{"formula": "NiCu3", "sg": "C2/m", "case": "neutral copper vacancy (V_Cu) (site 3 of 3), 32-atom host supercell, Cu-rich regime", "xc": "BLYP", "remark": "doubtful: it includes the strain energy of another functional's geometry", "energy of formation [eV]": 0.4}
{"formula": "scheelite-type hafnium germanate(101) surface", "case": "t_film = 13.2 Å", "xc": "r²SCAN+rVV10", "conduction band minimum below the vacuum level [eV]": 2.4}
{"formula": "Na2HgF4(010) surface", "sg": "C2/m", "case": "t_film = 5.1 Å", "xc": "DFT-r2SCAN", "ionisation energy [eV]": 5.8}
{"formula": "Mg2ZnCd2HgTe6", "sg": "Cm", "xc": "DFT-PBEsol", "cell volume per atom [A^3/atom]": 33}
{"formula": "A15 V3Ir", "case": "tin on the iridium site (Sn_Ir), 1/8 substitution", "xc": "PET-OMat-S (machine-learned potential)", "substitutional energy [eV]": 2.0}
{"formula": "ZrTeS4", "sg": "P2/m", "case": "isolated sheet, 1-layer slab", "xc": "r²SCAN+rVV10", "remark": "doubtful", "hole effective mass m_h* harmonically averaged over directions [m₀]": 0.312}
{"formula": "Zn3TeS2", "sg": "Cmc21", "xc": "Stillinger-Weber (force field)", "modulus of rigidity (Hill average) [GPa]": 34.99, "modulus of elasticity (Hill average) [GPa]": 92.42, "maximum zone-centre vibrational frequency of the computational cell [1/cm]": 451.6, "mixing enthalpy with respect to P63mc ZnTe and P63mc ZnS [meV atom⁻¹]": 27.37, "ν_VRH": 0.321, "polycrystalline longitudinal elastic wave velocity v_l [km s⁻¹]": 5.301}
{"formula": "GaGeSb", "sg": "R-3m", "xc": "r²SCAN+D3(BJ)+SOC", "N(E) within ~0.2 eV of E_F [states/eV per atom]": 0.064}
{"formula": "Sc3In2Se6", "sg": "C2/m", "xc": "DFT-HSE06", "N(E) within ~0.4 eV of E_F [states/eV per atom]": 0.228}
{"formula": "HgAl3GaSb4Te", "sg": "Pm", "xc": "DFT-PBEsol", "ΔE_f [eV per atom]": -0.1}
{"formula": "pyrite-type tin dioxide", "sg": "Pa-3", "case": "palladium on the tin site (Pd_Sn), 1/8 substitution", "xc": "AM05", "substitutional energy [eV]": 3.8}
{"formula": "Fe2Pt3Al", "sg": "Cmmm", "xc": "mBEEF", "N(E) within ~0.4 eV of E_F [states/eV per atom]": 0.550, "degree of spin polarisation around E_F [%]": -56.05, "largest atomic spin magnetic moment [μ_B]": 3.239}
{"formula": "BaPtS6", "sg": "P-1", "case": "neutral sulfur vacancy (V_S) (next to 1 Pt and 1 S), 24-atom supercell", "xc": "GW (G₀W₀@PBE)", "computed maximum gap around the Fermi energy [eV]": 1.941, "computed highest occupied to lowest unoccupied eigenvalue gap [eV]": 1.941}
{"formula": "ordered WGe0.5Si1.5(001) surface", "sg": "P21/m", "case": "t_film = 7.9 Å", "xc": "HSE03+SOC", "N(E) within ~0.2 eV of E_F [states/eV per atom]": 0.397}
{"formula": "Pt4Ni3Al2", "sg": "C2/m", "case": "gold on the platinum site (Au_Pt) (next to 4 Al, 4 Ni and 4 Pt), 1/16 substitution", "xc": "SevenNet-0 (machine-learned potential)", "substitutional energy [eV]": 0.8}
{"formula": "MnP-type molybdenum monoarsenide", "xc": "MACE-MPA-0 (machine-learned potential)", "ΔE_f [eV per atom]": -0.3}
{"formula": "TaMo10(110) surface", "sg": "C2/m", "case": "t_film = 12.4 Å", "xc": "optPBE-vdW", "remark": "doubtful: it includes the strain energy of another functional's geometry", "E_surf [J/m²]": 3.1}
{"formula": "RuPdP", "sg": "F-43m", "case": "(110) surface, 9.8 Å film", "xc": "optB88-vdW", "computed VBM–CBM gap [eV]": 0.0}
{"formula": "PtNb2Se6", "sg": "C2/m", "xc": "BEEF-vdW", "remark": "doubtful: it includes the strain energy of another functional's geometry", "ΔE_f [eV per atom]": -0.7}
{"formula": "NbMnFeAl", "sg": "F-43m", "case": "molybdenum on the niobium site (Mo_Nb), 1/8 substitution", "xc": "r²SCAN+rVV10", "remark": "doubtful", "N(E) within ~0.4 eV of E_F [states/eV per atom]": 0.550, "degree of spin polarisation around E_F [%]": -27.35, "net μ_spin per cell [μ_B]": 40.26, "largest atomic spin magnetic moment [μ_B]": 3.473}
{"formula": "ZrSHCl", "sg": "R3m", "xc": "r²SCAN+D3(BJ)", "hole effective mass m_h* harmonically averaged over directions [m₀]": 0.880}
{"formula": "ordered InP0.25Sb0.75", "sg": "R3m", "xc": "PET-OMAD-S (machine-learned potential)", "bulk modulus B [GPa]": 45}
{"formula": "GeBi2Te4", "sg": "R-3m", "xc": "DFT-HSE06", "computed maximum gap around the Fermi energy [eV]": 1.040, "computed highest occupied to lowest unoccupied eigenvalue gap [eV]": 1.040, "experimental value": "band gap 0.19 eV (trigonal)"}
{"formula": "CrPd14Ag", "sg": "P4/mmm", "case": "neutral Pd vacancy (site 4 of 5), 32-atom cell", "xc": "SCAN+rVV10", "N(E) within ~0.4 eV of E_F [states/eV per atom]": 1.196, "degree of spin polarisation around E_F [%]": 26.91, "net μ_spin per cell [μ_B]": 2.125, "largest atomic spin magnetic moment [μ_B]": 3.323}